WSe$_6$ICl$_6$ (space group P$\bar{1}$), P$_{Se}$ (site 3 of 3), substituted fraction x = 1/12 by r2SCAN+D3(BJ)-ATM+SOC → mean density of states in a window of roughly ±0.4 eV centred on E$_F$ 0.427 states/eV per atom
PdCoNiRhO6 (space group R3) by PET-OMat-S (machine-learned potential) → elastic constant C$_{44}$ 102.4 GPa, maximum zone-centre vibrational frequency of the computational cell 593.2 cm⁻¹, ΔH$_{mix}$ relative to PdCo$_2$RhO$_6$ (R3) and PdNi$_2$RhO$_6$ (R3) -3.282 meV per atom, Hill-averaged Poisson ratio 0.290, polycrystalline longitudinal sound velocity 6.583 km/s, aggregate shear-wave velocity V$_S$ 3.583 km/s
NiAs-type SnIr (space group P6$_3$/mmc), Co$_{Sn}$, 5.56% Co doping by r²SCAN → mean density of states in a window of roughly ±0.4 eV centred on E$_F$ 0.441 states/eV per atom, spin polarization near the Fermi level -10.28 %, total spin magnetic moment of the cell 2.969 μ_B, maximum site-projected spin moment 2.376 μ_B
Zn$_3$Co$_2$Hf$_3$ (space group P31m), Fe$_{Co}$, substituted fraction x = 1/6 by MACE-MPA-0 (machine-learned potential) → energy of substitution 0.5 eV
Y$_2$Sr$_2$O$_5$ (space group C2/m) by r²SCAN (remark: doubtful) → hole conductivity effective mass (directional harmonic mean) 1.351 m_0
TaZr$_2$Si$_2$(100) surface (space group P4/mbm), 13.7 Å slab by TM (remark: doubtful: it includes the strain energy of another functional's geometry) → surface formation energy 3.0 J m-2
Ti4InSnC2 (space group P-6m2), (11-20) surface, 6.2 Å film by r²SCAN → E$_{vac}$ − E$_F$ 3.6 eV
ordered Cu$_2$Al$_{0.5}$In$_{0.5}$S$_3$ (space group Cm) by PET-OMat-S (machine-learned potential) → incompressibility 73 GPa
NaAlH4 (space group I41/a), (101) surface, 13.5 Å film by HSE → film thickness t from the outermost nuclear positions 12.64 Å, shortest interatomic contact 1.619 Å
Sr2LaMn2O7 (space group I4mm), neutral O vacancy (site 2 of 5), 48-atom cell, from the pure elements by HSE (remark: doubtful: it includes the strain energy of another functional's geometry) → formation enthalpy 2.2 eV
ordered SrMg$_2$Sn$_{0.5}$Ge$_{1.5}$ (space group P$\bar{4}$m2), neutral V$_{Mg}$ (site 2 of 3), supercell size: 30 atoms, reference: pure elements by r²SCAN → formation enthalpy 2.3 eV
Y$_2$La$_4$C$_3$Se$_3$ (space group C2/m) by GGA-PBEsol (remark: doubtful: the cell and its end members may not have kept one structure) → ΔH$_{mix}$ relative to Y$_2$CSe (R$\bar{3}$m) and La$_2$CSe (R$\bar{3}$m) 25.56 meV per atom
ZrGe$_2$N$_4$ (space group R3m), Al$_{Ge}$ (3-fold site), substituted fraction x = 1/8 by GGA-PBEsol → energy of substitution -1.0 eV
Ni5Ge (space group Cmmm), (010) surface, 5.2 Å film by HISS → calculated band gap E$_g$ 0.0 eV
L12 In$_3$U, Si$_{In}$, substituted fraction x = 1/24 by GGA-PBEsol → mean density of states in a window of roughly ±0.4 eV centred on E$_F$ 1.461 states/eV per atom, total spin magnetic moment of the cell 0.000 μ_B
Rh$_4$MgGe$_6$ (space group I$\bar{4}$2m), neutral N$_{i}$, supercell size: 33 atoms by rMS-RPBEl → mean density of states in a window of roughly ±0.4 eV centred on E$_F$ 0.229 states/eV per atom